Calculated properties

| compound | system | functional | remark | initial-state O 1s binding-energy shift (relative to its element's mean in the defect-free film) [eV] | initial-state O 1s binding-energy shift (relative to the same atom without the defect) [eV] |
|---|---|---|---|---|---|
| a-InGaZnO4 obtained at a quenching rate of 270 K ps⁻¹ | O atom (bonded to 1 In and 2 Zn; 2.70 Å from the defect) at an O vacancy (charge 0; the missing O was bonded to 1 In, 1 Ga and 1 Zn; nearest metals Zn at 1.3 Å, Ga at 2.0 Å, In at 2.4 Å, Ga at 3.2 Å and Ga at 3.5 Å) | r2SCAN meta-GGA | not checked against measurements; a learned potential made the glass; with the core hole its sign may differ | -0.49 | 0.36 |